DFT results

According to DFT-r2SCAN, LuNaKCsF6 (I-4) has a volume of 17.1 Å³ per atom.
According to DFT-HSE06, Y4RuAg3 (P4/mmm) has a volume of 23.0 Å³ per atom.
At the DFT (LDA) level, Mg2GeSiSb4 (I-4) (remark: doubtful: it includes the strain energy of another functional's geometry) shows an energy of formation of -0.04 eV per atom.
According to DFT-PBEsol, Pt2Ir2Sr4C3N (Fmmm) has a density of states within about 0.4 eV of the Fermi level of 0.363 states/eV per atom, a shear modulus (Hill average) of 47.54 GPa, a Young's modulus (Hill average) of 124.0 GPa, a highest zone-centre vibration of the computed cell of 942.4 cm⁻¹, a Poisson's ratio (Hill average) of 0.304 and a longitudinal speed of sound in a polycrystal of 4.447 km/s.